Task: estimate the PBEsol+D3(BJ) result for Cd substituting for In (site 3 of 5) in In5AlN5As in P1 (1 in 10).
Answer: density of states within about 0.4 eV of the Fermi level 0.069 states/eV per atom

Task: estimate the r2SCAN+SOC result for Nb2AgAuIn2 in Amm2, orthorhombic.
Answer: density of states within about 0.4 eV of the Fermi level 0.819 states/eV per atom

Task: estimate the HSE06 hybrid DFT result for a Cd dopant on a Ga site in Sc3NiGa2Al3 in P31m, trigonal (1-in-6 replacement).
Answer: density of states within about 0.4 eV of the Fermi level 0.252 states/eV per atom

Task: estimate the SG4 result for Mg15Y in P-6m2.
Answer: density of states within about 0.4 eV of the Fermi level 0.479 states/eV per atom

Task: estimate the HSE06 hybrid DFT result for Cu substituting for Ru (site 4 of 10) in MoRu5Co in P3m1 (3.33% Cu).
Answer: density of states within about 0.4 eV of the Fermi level 0.682 states/eV per atom and largest spin moment on one atom 2.273 μB

Task: estimate the HSE06 hybrid DFT result for the neutral Ni vacancy in NiAl5 in I4/mcm, tetragonal (calculated in a cell of 48 atoms).
Answer: density of states within about 0.4 eV of the Fermi level 0.254 states/eV per atom

Q: What does DFT (PBEsol) give for SrPt3Al2 in P6/mmm, hexagonal?
A: The density of states within about 0.4 eV of the Fermi level is 0.315 states/eV per atom.

Task: estimate the DFT (PBEsol) result for a Ru dopant on a Sn site in fluorite-type PtSn2 in Fm-3m, cubic (1-in-16 replacement).
Answer: density of states within about 0.4 eV of the Fermi level 0.456 states/eV per atom

Q: What does r2SCAN+SOC give for the neutral N vacancy in Zr3TaC2N2 in R-3m, rhombohedral (calculated in a cell of 32 atoms)?
A: The density of states within about 0.4 eV of the Fermi level is 0.282 states/eV per atom.

Q: What does DFT (PBEsol) give for ordered KHfBr2.5Cl0.5 in Amm2, orthorhombic?
A: The density of states within about 0.4 eV of the Fermi level is 0.368 states/eV per atom.

Q: What does r2SCAN meta-GGA give for a neutral H interstitial in CaPt3B in P-6m2 (30-atom cell)?
A: The density of states within about 0.4 eV of the Fermi level is 0.227 states/eV per atom.

Task: estimate the DFT (PBEsol) result for the neutral Ni vacancy (site 3 of 4) in TiNi9Zn2 in P4/mmm, tetragonal (calculated in a cell of 48 atoms).
Answer: density of states within about 0.4 eV of the Fermi level 1.114 states/eV per atom, spin polarisation near the Fermi level -27.36 %, net spin moment of the cell 8.65 μB and largest spin moment on one atom 0.431 μB

Q: What does r2SCAN-L give for the neutral Al vacancy (12-fold site) in NiCuAl4 in P-3m1, trigonal (calculated in a cell of 24 atoms)?
A: The density of states within about 0.4 eV of the Fermi level is 0.391 states/eV per atom.

Task: estimate the DFT-LDA result for Ti2Rh5Si in Pbam, orthorhombic.
Answer: density of states within about 0.4 eV of the Fermi level 0.424 states/eV per atom

Q: What does DFT (PBEsol) give for the neutral Ta vacancy in Sr3Ta4O12 in Im-3, cubic (calculated in a cell of 38 atoms)?
A: The density of states within about 0.4 eV of the Fermi level is 0.182 states/eV per atom.

Q: What does r2SCAN meta-GGA give for the neutral Ti vacancy (site 2 of 2) in Ti2Se3 in P2_1/m, monoclinic (calculated in a cell of 30 atoms)?
A: The density of states within about 0.4 eV of the Fermi level is 0.571 states/eV per atom.

Task: estimate the HSE06 hybrid DFT result for a Ga dopant on a Ge site in La5Rh2Ge in Fmmm, orthorhombic (1-in-4 replacement).
Answer: density of states within about 0.4 eV of the Fermi level 0.765 states/eV per atom

Q: What does DFT (PBEsol) give for a Zn dopant on a Ni site (site 2 of 5) in VNi12Ga3 in P4/mmm, tetragonal (with 8.33% zinc) (remark: doubtful)?
A: The density of states within about 0.4 eV of the Fermi level is 0.634 states/eV per atom, the net spin moment of the cell is 0.000 μB and the largest spin moment on one atom is 0.000 μB.

Q: What does r2SCAN meta-GGA give for the neutral Fe vacancy (next to 8 Fe) in Fe5GaAl2 in I4/mmm, tetragonal (calculated in a cell of 32 atoms) (remark: doubtful: it relaxed to a cell whose proportions differ from the given one's by over 8%)?
A: The density of states within about 0.4 eV of the Fermi level is 0.657 states/eV per atom, the spin polarisation near the Fermi level is -46.13 %, the net spin moment of the cell is 47.23 μB and the largest spin moment on one atom is 2.873 μB.

Q: What does HSE06 hybrid DFT give for a Hf dopant on a Mn site in Heusler Co2MnGa (with 25% hafnium)?
A: The density of states within about 0.4 eV of the Fermi level is 0.384 states/eV per atom, the spin polarisation near the Fermi level is -27.71 %, the net spin moment of the cell is 26.35 μB and the largest spin moment on one atom is 4.088 μB.

Task: estimate the mBEEF result for an Au dopant on a Cr site (4-fold site) in Cr23C6 in Fm-3m, cubic (1-in-23 replacement).
Answer: density of states within about 0.4 eV of the Fermi level 0.769 states/eV per atom

Q: What does rMS-RPBEl give for a P dopant on a C site (site 5 of 5) in Si6C5Ge in Pm, monoclinic (with 5% phosphorus)?
A: The density of states within about 0.4 eV of the Fermi level is 0.104 states/eV per atom.

Task: estimate the r2SCAN meta-GGA result for a neutral Pd antisite on the Mg site in Mg2ScPd3 in P4/mmm, tetragonal (calculated in a cell of 24 atoms).
Answer: density of states within about 0.4 eV of the Fermi level 0.414 states/eV per atom

Task: estimate the r2SCAN-L result for Ir7Zn in Fm-3m, cubic (remark: doubtful).
Answer: density of states within about 0.4 eV of the Fermi level 0.814 states/eV per atom